First-principles data

Within r²SCAN, B solute occupying an interstice in the Σ3 (111)/[1-10] symmetric tilt GB of bcc W (one B atom per 0.17 nm² of boundary, pulled along its normal at 0 K with the lateral lattice held, 30-site bicrystal 4.5 Å across at its narrowest with boundaries 14 Å apart) (remark: not checked against measurements; too small to tell from the scatter between runs) is found to have a gain in theoretical tensile strength over the clean boundary (negative if weakened) of -3.8 %.
the first intermediate in Zr–O bond rupture by aqueous H<sub>2</sub>PO<sub>4</sub>⁻ attack on a Zr(OH)<sub>3</sub>–OZr(OH)<sub>3</sub> cluster representing ZrO<sub>2</sub> (3 further explicit waters, etchant at 1 mol/L, a path on which the metal first binds the new group; at this point: with the bond whole and a new group other than water on the metal) was studied in ωB97M-V/SMD//B3LYP-D4, where its Wiberg bond index (WBI) for the Zr-O bond to the departing group equals 0.86, its IAO charge on the central Zr atom equals 1.68 e and its IAO atomic charge on the departing O atom equals -0.84 e.
Within PBE0-D3(BJ)//ωB97X-D3(BJ), the bimolecular gas-phase addition step H<sub>2</sub>O + RuOF<sub>4</sub> → Ru(OH)<sub>2</sub>F<sub>4</sub> (remark: not checked against measurements; spin-contaminated) is found to have an enthalpy change from reactants to products at 298 K of 53.2 kJ/mol.
Within r2SCAN+rVV10//rev-vdW-DF2, the reaction PhEt* + O* → cyclo[C(CHCH3)CHCHCHCHCH]* + OH* on Ru(0001) (PhEt: ethylbenzene) (remark: the same calculation in rev-vdW-DF2 missed its lab check; a lower path, on which other bonds change too, may exist) is found to have an E<sub>TS</sub> − E<sub>IS</sub>, with the reactants adsorbed separately as the initial state of 1.57 eV.
gaseous OBr2 (name: oxygen dibromide) was studied in CCSD(T)//ωB97X-D3(BJ), where its adiabatic ionization potential equals 10.19 eV.
a slab model of the tetragonal ZrO<sub>2</sub> (100) surface (P42/nmc, free-standing, 8 cation layers) (indexed on a 3.6 × 3.6 × 5.2 Å cell, bare) was studied in r2SCAN+rVV10 (remark: not checked against measurements), where its E(parent bulk) − E(monoclinic P21/c bulk) equals 60.9 meV per cation.
Within r2SCAN with HSE06 band edges, an antimony atom occupying an arsenic lattice site (SbAs) in ZB gallium arsenide (with the pure elements as reservoirs) (remark: not checked against measurements) is found to have a midgap formation energy of 0.68 eV and a stable charge state q at midgap E<sub>F</sub> of 0.00 e.
Within RPBE//r2SCAN+rVV10, the reaction N-H* + AlCl3 → N-AlCl2* + HCl (first ligand exchange) on AlN(10-10), outermost Al atoms each bonded to one NH<sub>2</sub>, outermost N atoms each bonded to one H (0.93 nm² cell) (remark: r2SCAN+rVV10 missed its lab check on barriers) is found to have an activation energy from the adsorbed state of 0.46 eV, a TS energy vs. separated reactants of -0.39 eV, a reverse activation energy from the adsorbed products of 0.53 eV and a maximum uphill energy along the full pathway through desorption, from any state to any later one of 0.57 eV.
the aqueous cleavage of the Si-O bond of Si(OSiH3)2(OH)-OSiH3 (a cluster model of SiO2) by water (helped by H2SO4) (3 further explicit waters, etchant at 1 mol/L, its parts already together, associative path) was studied in ωB97M-V/SMD//B3LYP-D4 (remark: this method missed its lab check), where its electronic energy ΔE of the product complex referenced to the free reactants equals -28.9 kJ/mol.
Within HISS, interstitial H near the interface of SiO2 on Si0.5Ge0.5(001) strained to Si (8.4 Å into the Si0.5Ge0.5 from interface 1, bonded to 1 Ge + 1 Si at charge +1, bonded to 1 Si at charge -1) (remark: one site in one model; shallow levels aren't counted) is found to have an equilibrium charge state with E<sub>F</sub> = E<sub>VBM</sub> of Si<sub>0.5</sub>Ge<sub>0.5</sub> of 1 e and a stable defect charge state at E<sub>F</sub> = E<sub>C</sub> of Si<sub>0.5</sub>Ge<sub>0.5</sub> of -1 e.
Al(CH<sub>3</sub>)<sub>3</sub>* + MoO<sub>2</sub>Br<sub>2</sub>* → Al(CH<sub>3</sub>)<sub>3</sub>Br* + MoO<sub>2</sub>Br* on Mo(111) was studied in optB88-vdW//rev-vdW-DF2 (remark: this method puts whole depositions too far uphill), where its reaction energy at infinite separation of the adsorbed species equals 1.19 eV.
Within r²SCAN, an In atom (bonded to 5 O and 1 H; to 5 O without the defect; 1.87 Å from the defect) at interstitial H (charge -1; as H on metal; nearest metals Zn at 1.7 Å, In at 1.9 Å, Zn at 2.6 Å, Ga at 2.8 Å and Ga at 3.0 Å) in amorphous InGaZnO4 (cooled at 270 K/ps) (remark: not checked against measurements; a learned potential made the glass; usually not the lowest form at this charge; without the cell's charged background, about 0.2 eV higher per unit of positive charge; with the core hole its sign may differ) is found to have an In 1s binding energy shift in the initial-state approximation, relative to the In mean in the pristine film of -0.44 eV and an initial-state In 1s core-level binding energy shift relative to the same atom in the defect-free structure of -0.48 eV.
bond cleavage in Ta(NH<sub>2</sub>)F<sub>2</sub>* yielding Ta(NH)F<sub>2</sub>* + H* on ε-TaN(10-11) terminated by N atoms was studied in harmonic transition-state theory on RPBE//rev-vdW-DF2, where its lg(k<sub>fwd</sub>/s⁻¹) at 200 °C equals 1.4, its lg(k<sub>fwd</sub>/s⁻¹) at 300 °C equals 3.4, its lg(k<sub>fwd</sub>/s⁻¹) at 400 °C equals 4.8 and its 300 °C reverse rate constant per site at unit coverages, log10(k/s⁻¹) equals -6.4.
The 11 O atoms (those within 4 Å of the defect) at an O vacancy (charge 0; the missing O was bonded to 1 Ga and 2 Zn; nearest metals Ga at 1.6 Å, Zn at 1.6 Å, Zn at 2.8 Å, Zn at 3.0 Å and Zn at 3.3 Å) in amorphous In-Ga-Zn-O (In:Ga:Zn = 2:1:1) was studied in r²SCAN (remark: not checked against measurements; a learned potential made the glass), where its mean O 1s ΔBE (initial state, same atoms, defective minus defect-free) equals -0.03 eV.
Within rev-vdW-DF2, Nb_5 adsorbed on a 2D h-BN monolayer (lowest form found, unreacted with the surface) (remark: the same calculation in r2SCAN+rVV10 missed its lab check) is found to have an energy released per atom when isolated adatoms aggregate into the cluster (positive if exothermic) of 3.51 eV, a detachment energy of one atom to an isolated adatom of 4.61 eV, a per-atom energy with the bulk metal as zero of 2.78 eV and an energy to split into supported clusters of 3 and 2 atoms of 3.70 eV.
the gas-phase reaction Sb(OtBu)3 → Sb(OtBu)2 + OtBu was studied in a collision-limit estimate on ωB97M-V//PBE0-D3(BJ) (remark: not checked against measurements), where its upper-bound log10 k(p→∞) at 200 °C, with k in s⁻¹ equals -14.9, its upper-bound log10 k(p→∞) at 300 °C, with k in s⁻¹ equals -8.7 and its upper-bound log10 k(p→∞) at 400 °C, with k in s⁻¹ equals -4.3.
Within GGA-PBEsol, wurtzite-type GaN with yttrium substituted on 16.7% of the cation sites ((0001) film at +1% biaxial strain, one quasi-random Ga40Y8N48 cell, uniform polarization reversal through the layered hexagonal structure) (remark: not checked against measurements) is found to have a transition-state energy for polarization switching, relative to the initial polar state of 377.2 meV per formula unit and an energy offset of the reversed-polarization state from the starting state, without dopant migration of 1.6 meV per formula unit.
the gas-phase reaction InCl2(NSi2H6) → InCl2 + NSi2H6 (NSi2H6: disilylamido) was studied in ωB97M-V//PBE0-D3(BJ) (remark: not checked against measurements), where its DH_298 (bond dissociation enthalpy) equals 314.8 kJ/mol, its ΔG<sub>r</sub> at 298 K and 1 bar equals 260 kJ/mol, its ΔG<sub>r</sub> at 500 K and 1 bar equals 220 kJ/mol and its ΔG<sub>r</sub> at 700 K and 1 bar equals 182 kJ/mol.
a neutral Ti atom interacting with a neutral Cr atom in vacuum (lowest electronic state found, head-on collision, by centre-of-mass energy) was studied in scalar-relativistic MP2 (remark: not checked against measurements), where its distance of closest approach r<sub>0</sub> at E = 100 eV equals 0.876 Å, its distance of closest approach r<sub>0</sub> at E = 300 eV equals 0.689 Å, its distance of closest approach r<sub>0</sub> at E = 1000 eV equals 0.500 Å and its distance of closest approach r<sub>0</sub> at E = 3000 eV equals 0.3344 Å.
The reaction Hf* + 4 F* + 3 SiCl4(g) → Hf vacancy + HfFCl3(g) + 3 SiFCl3(g) at a top Hf atom (originally bonded to 6 F) on HfF4(100) (1.52 nm² cell) was studied in RPBE//r2SCAN+rVV10 (remark: r2SCAN+rVV10 missed its lab check on which materials etch), where its overall reaction energy per atom removed equals 0.08 eV.
A palladium substitutional (PdSi) in diamond cubic silicon (net spin 0 μB at charge +2 and 1 μB at charge +1) was studied in HISS (remark: this method missed its lab check), where its (+/2+) thermodynamic transition level above the valence band edge equals 0.10 eV and its (+/2+) thermodynamic transition level below the conduction band edge equals 1.32 eV. Experimentally, Si (Fd-3m) has a defect level above the valence band of 0.12 eV (single crystal, for Pd, double donor, substitutional, DLTS) and a defect level above the valence band of 0.14 eV (single crystal, for Pd, double donor, substitutional).
Ta(CH<sub>3</sub>)<sub>3</sub>Cl<sub>2</sub> on Si-terminated TaSi<sub>2</sub>(10-12) was studied in optB88-vdW//rev-vdW-DF2 (remark: the same calculation in rev-vdW-DF2 missed its lab check), where its adsorption energy (negative values indicate binding) equals -1.09 eV and its ΔE<sub>f</sub> [Ta(s), CH<sub>4</sub>(g), HCl(g), H<sub>2</sub>(g) reference] equals -0.48 eV.
Within r²SCAN, β-phase Ga<sub>2</sub>O<sub>3</sub> (C2/m) doped on Ga sites to Ta/(Ta + Ga) = 1.67 at.% (6.3×10²⁰ Ta atoms/cm³) (periodic array of neutral dopants, site beside 6 O, at the undoped r2SCAN lattice) (remark: not checked against measurements) is found to have a spin–orbit coupling (SOC) contribution to the Fermi level position above the conduction band bottom for rigid-band filling of the pure host to the same electron density of 0.000 eV.
the aqueous cleavage of the Ge-Ge bond of Ge(GeH3)(OH)2-GeH3 (a cluster model of germanium) by two HF (3 further explicit waters, etchant at 1 mol/L, its parts already together, associative path) was studied in PBE0-D3(BJ)/SMD//B3LYP-D4 (remark: this method missed its lab check), where its Gibbs free energy of the reactant complex relative to the separated reactants at 25 °C equals 16.0 kJ/mol, its relative Gibbs energy of the intermediate adduct (25 °C, separated reactants taken as zero) equals 52.1 kJ/mol, its second transition-state free energy at 25 °C for germanium–germanium bond cleavage with 3 hydrogen transfers, referenced to infinitely separated reactants equals 145.1 kJ/mol and its G<sub>rel</sub> of the product complex (25 °C, reference: infinitely separated reactants) equals 10.4 kJ/mol.